| Formula | System | Functional | Remark | Result |
|---|---|---|---|---|
| a single Sb adatom on bare GaAs(110) | - | transition-state theory on rev-vdW-DF2 with r2SCAN+rVV10's prefactor | the same calculation in r2SCAN+rVV10 missed its lab check on barriers | rate per path of hopping in the second easiest direction (25 °C) 1.2e-08 s⁻¹; rate per path of hopping in the second easiest direction (100 °C) 0.00016 s⁻¹; rate per path of hopping in the second easiest direction (250 °C) 7.6 s⁻¹; rate per path of hopping in the second easiest direction (400 °C) 3000 s⁻¹ |
| a free-standing (010) film of 6 cation layers cut from brookite (Pbca) TiO2 | indexed on a 9.2 × 5.4 × 5.1 Å cell, with 5 H2O taken up on each face per 47 Å² cell | r2SCAN+rVV10 | not checked against measurements | surface stress along the cell's 5.12 Å edge (positive if tensile) -0.99 N/m; surface stress perpendicular to the cell's 5.12 Å edge (positive if tensile) 0.76 N/m; magnitude of the shear surface stress along the cell's 5.12 Å edge 0.19 N/m |
| bare monoclinic-phase HfO<sub>2</sub> (-111) substrate | C atom (bonded to 3 H and C) of intact adsorbed EtCOOH, θ = 0.76 nm⁻² | HSE06 ΔSCF on r2SCAN+rVV10 geometries | not checked against measurements; at best metastable, as a reacted form is lower; a bond of the surface opens | core-level C 1s binding-energy shift (relative to C bonded to 3 H and C in gaseous EtCOOH) -1.12 eV |
| dicobalt hexacarbonyl tert-butylacetylene adsorbed on bare TiN(111), ending in Ti | coverage 0.68 per nm², reacted: split into Co2C12H9O6 (on Ti) and H (on Ti), 1 C-H bond opened | rev-vdW-DF2 | the same calculation in r2SCAN+rVV10 missed its lab check; other products may be lower | reactive adsorption energy from the gas (negative if exothermic) -14.55 eV |